Calculated properties

Task: estimate the HSE06 on r2SCAN+rVV10 geometries result for HfO₂ with the monoclinic P21/c structure and dual cation substitution by Al (6.25%) and Ta (6.25%) (polar-phase (001) in-plane lattice, ε_∥ = +2%, this phase in its lowest-energy epitaxial orientation, single quasirandom Hf₂₈Al₂Ta₂O₆₄ supercell) (remark: not checked against measurements).
Answer: computed band-gap energy (counting any defect levels) 5.25 eV

Task: estimate the HSE06 on r2SCAN+rVV10 geometries result for WSSe on WSe₂ (bilayer, AbA CbC, S-W-Se bottom to top) (stacking order: bottom → top, anions: uppercase, in-plane lattices: strained to match) (remark: not checked against measurements).
Answer: computed band-gap energy 1.30 eV

Task: estimate the DFT (PBEsol) result for rutile TiO₂ ((001)-oriented film, in-plane lattice constants fixed to those of IrO₂, space group P42/mnm) (remark: not checked against measurements).
Answer: computed band-gap energy 1.87 eV

Task: estimate the HSE06 on r2SCAN+rVV10 geometries result for antipolar orthorhombic (Pbca) HfO2 with Ce on 12.5% of the cation sites, with the dopants clustered on neighbouring sites (relaxed lattice, Hf₂₈Ce₄O₆₄ simulation cell) (remark: not checked against measurements).
Answer: computed band-gap energy (counting any defect levels) 4.02 eV

Task: estimate the DFT (PBEsol) result for wurtzite GaN co-doped with Zn (16.7% of cation sites) and Zr (16.7% of cation sites) (film orientation (0001), +2% biaxial strain, Ga₃₂Zn₈Zr₈N₄₈ simulation cell, one quasi-random structure) (remark: the same calculation in HSE06 missed its lab check).
Answer: computed band-gap energy (counting any defect levels) 1.29 eV

Q: What does HSE06 on r2SCAN+rVV10 geometries give for rutile TiO₂ ((001)-oriented film, in-plane lattice constants fixed to those of MoO₂, space group I4̄) (remark: not checked against measurements)?
A: The computed band-gap energy is 3.84 eV.

Q: What does HSE06 on r2SCAN+rVV10 geometries give for rutile TiO₂ ((111) epilayer at 25% of the pseudomorphic strain on WO₂, SG C2/c) (remark: not checked against measurements)?
A: The computed band-gap energy is 3.44 eV.

Task: estimate the r2SCAN+rVV10 result for nonpolar orthorhombic Pbcn HfO₂ co-doped with 3.12% Y on the cation sublattice and 1.56% F on the anion sublattice (zero external stress, random alloy modelled by one Hf₃₁YO₆₃F SQS) (remark: not checked against measurements).
Answer: computed band-gap energy (counting any defect levels) 5.39 eV

Task: estimate the r2SCAN+rVV10 result for monoclinic (P21/c) Hf0.5Zr0.5O2 with Sc on 12.5% of the cation sites and compensating vacancies on 3.12% of the O sites (stress-free, one quasi-random Hf14Zr14Sc4O62 cell) (remark: not checked against measurements).
Answer: computed band-gap energy (counting any defect levels) 3.87 eV

Task: estimate the r2SCAN+rVV10 result for an antiparallel bilayer of SnS2 on GaSe in AbbA CbA stacking (sites lettered from the bottom, anions in capitals, strained to a common lattice) (remark: not checked against measurements).
Answer: computed band-gap energy 0.86 eV

Q: What does HSE06 on r2SCAN+rVV10 geometries give for wurtzite GaN with Zn on 16.7% of the cation sites and Zr on 16.7% of the cation sites (stress-free, one quasi-random Ga32Zn8Zr8N48 cell) (remark: this method missed its lab check)?
A: The computed band-gap energy (counting any defect levels) is 2.59 eV.

Q: What does HSE06 on r2SCAN+rVV10 geometries give for polar orthorhombic HfO₂ (space group Pca2₁) ((101) epitaxial film, in-plane biaxial strain +1%) (remark: not checked against measurements)?
A: The computed band-gap energy is 6.10 eV.

Task: estimate the DFT-LDA result for a van der Waals stack of two oppositely oriented PtS₂ monolayers in the AbC AcB arrangement (strain: +2% biaxial, stacking order: bottom → top, anions: uppercase) (remark: not checked against measurements).
Answer: computed band-gap energy 0.84 eV

Q: What does HSE06 on r2SCAN+rVV10 geometries give for an α-PbO₂-type (TiO₂)_8 cell with 1 Ti → Ge (stress-free C2 structure) (remark: not checked against measurements; the α-PbO2-type cell's phonons weren't tested)?
A: The computed band-gap energy is 3.91 eV.

Q: What does HSE06 on r2SCAN+rVV10 geometries give for Gd-substituted polar orthorhombic ZrO₂ with Gd on 6.25% of cation sites and 1.56% of the O sites vacant to compensate it (polar-phase (001) in-plane lattice, ε_∥ = -2%, this phase in its lowest-energy epitaxial orientation, single quasirandom Zr₃₀Gd₂O₆₃ supercell) (remark: not checked against measurements; 4f levels left out)?
A: The computed band-gap energy (counting any defect levels) is 5.04 eV.

Q: What does HSE06 on r2SCAN+rVV10 geometries give for wurtzite Al₀.₆₇Sc₀.₃₃N doped with 16.7% La on the cation sites (film orientation (0001), 0% biaxial strain, Al₂₄Sc₁₆La₈N₄₈ simulation cell, one quasi-random structure) (remark: this method missed its lab check)?
A: The computed band-gap energy (counting any defect levels) is 3.24 eV.